Formula, Symmetry, Case, Functional, Electronic DOS in a window of about ±0.4 eV centered on the Fermi energy [states/eV per atom]
Ge1 Rh1 Si2 Sr1, I4mm, "Cu_Si, 1 out of 10", r2SCAN+SOC, 0.385